Computed values

WC gives MoS2 (molybdenum disulfide) (P42/mnm) a density of states within about 0.2 eV of the Fermi level of 0.577 states/eV per atom.
PBEsol predicts that RbAlTe2 (C2/c) (in the CsAlTe2 lattice) has a calculated smallest direct gap of 2.133 eV.
PBEsol+SOC gives CrPt2Ni2 (C2/m) (remark: not the ground state) a net moment of 0.2 μB per atom.
PBEsol predicts that BaMgTe2 (Cm) has a volume of 33 Å³ per atom.
rev-vdW-DF2 predicts that TiCu2Sn (P4/mmm) has a density of states within about 0.2 eV of the Fermi level of 0.747 states/eV per atom and a mean Fermi velocity of 3.240 10⁵ m/s.
SCAN+rVV10 gives Ba2RuRhGe2 (P-4m2) (+1% [100] uniaxial strain, lateral dimensions fixed) a density of states within about 0.2 eV of the Fermi level of 0.555 states/eV per atom, an energy relative to the unstrained cell of 0.848 meV/atom and a uniaxial stress, positive in tension of 1.340 GPa.
PET-OMat-S+D3(BJ) (machine-learned potential) gives MgCd3Pb2O8 (R-3m) a volume of 14 Å³ per atom.
optB86b-vdW gives Ba3GeSn2O9 (P-3m1) (in the Ba3PbSn2O9 lattice) a calculated band gap of 0.0 eV.
PBEsol gives MgY3N (Pm-3m) a Poisson's ratio (Hill average) of 0.230, a longitudinal speed of sound in a polycrystal of 5.660 km/s, a transverse speed of sound in a polycrystal of 3.353 km/s and an elastic Debye temperature of 392.3 K.
r2SCAN predicts that Hf4AuGaN2 (P-6m2) has a density of states within about 0.2 eV of the Fermi level of 0.309 states/eV per atom.
LDA gives BaLaCuS3 (Cmcm) (remark: doubtful: it includes the strain energy of another functional's geometry) an energy of formation of -1.8 eV per atom.
PBEsol predicts that Be2PbS3 (P-3m1) (remark: without LO-TO splitting) has a top optical phonon of 463 cm⁻¹.